Simulation summary

Formula & Case & Theory & Result \\
\hline
gaseous VCl3(NCO)⁺ & singlet, cation of: trichloro(isocyanato)vanadium & ωB97X-D3(BJ) & distance between the central V atom and a coordinating Cl atom 2.054 Å; V–N separation 1.720 Å; Cl-V-Cl bond angle 110 deg; angle Cl-V-N 109 deg \\
gaseous VCl3(NCO) & name: trichloro(isocyanato)vanadium & ωB97X-D3(BJ) & distance between the central V atom and a coordinating Cl atom 2.127 Å; V–N separation 1.813 Å; min ∠Cl-V-Cl 109 deg; maximum Cl-V-Cl angle 110 deg; smallest ∠(Cl–V–N) 107 deg; max. bond angle Cl-V-N 114 deg \\
gaseous VCl3(OEt)⁻ & triplet, anion of: trichloro(ethoxo)vanadium & ωB97X-D3(BJ) & distance between the central V atom and a coordinating Cl atom 2.273 Å; V–O separation 1.806 Å; min ∠Cl-V-Cl 108 deg; maximum Cl-V-Cl angle 111 deg; smallest ∠(Cl–V–O) 106 deg; max. bond angle Cl-V-O 113 deg \\
exchange reaction VOCl3(g) + Al(CH3)3(g) → VO(CH3)Cl2(g) + Al(CH3)2Cl(g) & - & ωB97X-D3(BJ) & first reactant's reacting V–Cl bond length 2.12 Å; Mayer bond order of the reacting V-Cl bond in the first reactant 1.12; Hirshfeld charge of V in the first reactant 0.45 e; d(Al–C) of the reacting bond in the second reactant 1.96 Å; Mayer bond order of the second reactant's reacting aluminum–carbon bond 1.05; q(Al) (Hirshfeld, second reactant) 0.59 e \\